Simulation summary

the reaction Ru(chd)(CO)3* → Ru(chd)(CO)2* + CO* on Ru(0001) precovered with 5.0 O per nm², 1.59 nm² cell, chd: 1,3-cyclohexadiene by rev-vdW-DF2 -> Ru-C distance in the transition state (breaking bond) 2.75 Å, magnitude of the transition state's imaginary frequency (rigid slab) 60 cm-1, net Bader charge on the adsorbate in the transition state -0.87 e, zero-point correction to the forward barrier -0.01 eV